A15 AuV$_{3}$ [Pm$\bar{3}$n, cubic], As substituting for vanadium ($\mathrm{As_{V}}$), 1/24 substitution / GGA-PBEsol / density of states within about 0.4 eV of the Fermi level: 1.297 states/eV per atom
double perovskite CaF$_{6}$He$_{2}$Zr, (110) face, 6.0 Å thin film / HSE12 / electron affinity: 1.67 eV
AlCdLa$_{3}$S$_{7}$ [P6$_{3}$, hexagonal], neutral Cd-on-La antisite ($\mathrm{Cd_{La}}$), 24-atom supercell, elemental reference states / r²SCAN / defect formation energy: 6.66 eV
LiPd$_{2}$ [Fd$\bar{3}$m, cubic], Cu substituting for Li ($\mathrm{Cu_{Li}}$), 1/8 substitution / PET-OMat-S (machine-learned potential) / substitution energy: 1.56 eV